Simulation summary

- chalcopyrite silver gallium telluride, Se substituting for Ga (Se_Ga), 1 in every 8 substituted: DFT-PBEsol ΔE_sub 2.2 eV
- NbW3S5Se3 (space group P3m1), neutral S vacancy (site 2 of 5), 36-atom cell: r²SCAN+D3(BJ) mean outward displacement of first-shell atoms from the defect site -0.020 Å, maximum displacement of a host atom from its unrelaxed position 0.060 Å
- Sn2Au(001) surface (space group C2/c, monoclinic), d_slab = 10.7 Å: DFT (LDA) E_vac − E_F 4.6 eV
- HfTe4(110) surface (space group P4/mcc, tetragonal), d_slab = 18.4 Å: r²SCAN+rVV10 E_vac − E_F 4.5 eV
- NaSrLaBr6 (space group P3): rSCAN calculated widest DOS gap near the Fermi level E_F 3.565 eV, calculated ε(lowest unoccupied) − ε(highest occupied) 3.565 eV
- TaPd (space group P4/nmm), In substituting for Pd, 1 in 16: DFT-PBEsol ΔE_sub 1.4 eV
- Fe4Rh4Ni5 (space group P-1), neutral Fe vacancy, 26-atom cell, from the pure elements: MACE-MPA-0 (machine-learned potential) defect formation enthalpy ΔH_f 1.7 eV
- GaRh2CaSi(100) surface (space group P4/nmm, tetragonal), d_slab = 6.2 Å: DFT-PBEsol E_surf 1.5 J/m²
- Nb2Ta3TiGe3 (space group R3, rhombohedral): MS1 (remark: doubtful: the cell and its end members may not have kept one structure) TiNb5Ge3–TiTa5Ge3 mixing energy (R3 endmembers as reference) 4.266 meV per atom
- ZnBa3O4 (space group R-3c, rhombohedral), neutral Zn interstitial (Zn_i), 32-atom simulation cell: AK13 calculated widest DOS gap near the Fermi level E_F 3.032 eV, calculated ε(lowest unoccupied) − ε(highest occupied) 3.032 eV
- HgCdMg2Te4 (space group I-4, tetragonal): DFT-r2SCAN atomic volume 35 Å³ per atom
- Ga4In4SSe7 (space group P1, triclinic), neutral S-on-Se antisite defect (S_Se) (site 1 of 7), 32-atom simulation cell: r²SCAN+D3(BJ) mean outward displacement of first-shell atoms from the defect site -0.041 Å, maximum displacement of a host atom from its unrelaxed position 0.056 Å